First-principles data

formula & space group & case & functional & remark & result \\
\hline
AlAs & F$\bar{4}$3m & Al PKA, primary knock-on atom with 4 bonds to As, initial kinetic energy 9.95 eV, directed along [0.34 0.92 -1], 49° from head-on with a bonded neighbor, aimed 1.0 Å wide of the Al atom 3.9 Å ahead, one 144-atom simulation at 0 K & r2SCAN molecular dynamics & - & kinetic energy of the primary knock-on atom at 37.57 fs 3.72 eV; kinetic energy of the primary knock-on atom at 55.51 fs 1.62 eV; kinetic energy of the primary knock-on atom at 80.81 fs 0.61 eV; kinetic energy of the primary knock-on atom at 124.64 fs 0.57 eV; kinetic energy of the primary knock-on atom at 183.08 fs 0.27 eV; kinetic energy of the primary knock-on atom at 270.73 fs 0.09 eV \\
GaP & F$\bar{4}$3m & Ga PKA, primary knock-on atom with 4 bonds to P, initial kinetic energy 13.1 eV, directed along [0.27 -0.77 1], 48° from head-on with a bonded neighbor, aimed 0.9 Å wide of the Ga atom 3.8 Å ahead, one 144-atom simulation at 0 K & r2SCAN molecular dynamics & - & kinetic energy of the primary knock-on atom at 60.68 fs 2.45 eV; kinetic energy of the primary knock-on atom at 90.62 fs 0.91 eV; kinetic energy of the primary knock-on atom at 132.36 fs 0.24 eV; kinetic energy of the primary knock-on atom at 194.98 fs 0.05 eV; kinetic energy of the primary knock-on atom at 294.11 fs 0.03 eV; kinetic energy of the primary knock-on atom at 434.98 fs 0.11 eV \\
BN & F$\bar{4}$3m & N PKA, primary knock-on atom with 4 bonds to B, initial kinetic energy 29.7 eV, directed along [1 0.08 0.09], 55° from head-on with a bonded neighbor, aimed 0.5 Å wide of the N atom 3.6 Å ahead, one 184-atom simulation at 0 K & r2SCAN molecular dynamics & - & kinetic energy of the primary knock-on atom at 2.78 fs 24.70 eV; kinetic energy of the primary knock-on atom at 3.92 fs 21.20 eV; kinetic energy of the primary knock-on atom at 5.13 fs 17.64 eV; kinetic energy of the primary knock-on atom at 7.83 fs 11.44 eV; kinetic energy of the primary knock-on atom at 12.08 fs 5.85 eV; kinetic energy of the primary knock-on atom at 17.92 fs 1.74 eV \\
Si$_{2}$N$_{2}$O & - & Si PKA, sinoite structure, axes c < b < a, bonded to 3 N and 1 O, 200-atom cell at 0 K, recoil about 3° off [100] and 59° from pointing at a bonded neighbour, passing 1.5 Å from the N atom 0.9 Å ahead, single trajectory at 51.4 eV & r2SCAN molecular dynamics & - & kinetic energy of the primary knock-on atom at 3.6 fs 47.25 eV; kinetic energy of the primary knock-on atom at 4.82 fs 45.69 eV; kinetic energy of the primary knock-on atom at 7.33 fs 43.18 eV; kinetic energy of the primary knock-on atom at 11.23 fs 39.00 eV; kinetic energy of the primary knock-on atom at 16.76 fs 34.32 eV; kinetic energy of the primary knock-on atom at 24.16 fs 27.20 eV \\
ordered In$_{0.5}$Ga$_{0.5}$As & - & In PKA, single 17.2 eV PKA trajectory in CuAu-ordered zinc blende, 144-atom cell, T = 0 K, struck atom bonded to 4 As, kick [-0.52 -0.3 1] at 24° from the nearest bond, line passing 1.1 Å from the As atom 2.4 Å ahead & r2SCAN molecular dynamics & - & kinetic energy of the primary knock-on atom at 835.49 fs 0.09 eV \\
ordered Si$_{0.5}$Ge$_{0.5}$ & F$\bar{4}$3m & Si PKA, PKA coordinated by 4 Ge, 144-atom supercell, 0 K, recoil direction [-1 0.15 0.55], 46° from the direction to a bonded neighbor, impact parameter 1.1 Å with the Ge atom 4.5 Å ahead, single trajectory, PKA energy 29.7 eV & r2SCAN molecular dynamics & - & kinetic energy of the primary knock-on atom at 413.19 fs 0.40 eV; kinetic energy of the primary knock-on atom at 618.84 fs 0.19 eV; kinetic energy of the primary knock-on atom at 929.35 fs 0.37 eV; kinetic energy of the primary knock-on atom at 1396.23 fs 0.11 eV \\
InGaZnO$_{4}$ & - & O PKA, layered, ordered Ga/Zn sites, lattice constants b < a < c, 2 Ga + 2 Zn neighbours, 182 atoms, T = 0 K, PKA direction [1 -0.3 -0.75], 42° from the nearest bond direction, impact parameter 0.3 Å on the O atom 2.6 Å along the path, single run with E$_{PKA}$ = 24.8 eV & r2SCAN molecular dynamics & may be off, as a trajectory didn't conserve energy well & kinetic energy of the primary knock-on atom at 311.69 fs 0.03 eV; kinetic energy of the primary knock-on atom at 469.18 fs 0.01 eV \\
Si$_{3}$N$_{4}$ & - & N PKA, β-Si$_{3}$N$_{4}$ lattice, site on a triad axis, 3-fold coordinated by Si, cell size 182 atoms, temperature 0 K, recoil misaligned from [10$\bar{1}$0] by ca. 3° and aimed 6° off a bonded neighbour, Si atom at a lateral offset of 0.2 Å and a forward distance of 1.7 Å, one event with 46.9 eV transferred to the struck atom & r2SCAN molecular dynamics & - & kinetic energy of the primary knock-on atom at 294.29 fs 0.06 eV \\